{"formula": "oxygen monovacancy in the near-interface region of nitrogen-incorporated SiO2 on the 4H-SiC polar faces", "case": "interface 1: nitrided SiO2/4H-SiC(0001), Si face, depth into amorphous SiO2: 3.9 Å, site coordination: 2 Si", "xc": "r2SCAN", "remark": "one site in one model; one charge is only metastable; the same calculation in HSE06 missed its lab check", "(+1/0) charge transition level above the VBM of 4H-SiC [eV]": -0.42, "(0/-1) charge transition level above the VBM of 4H-SiC [eV]": 2.97}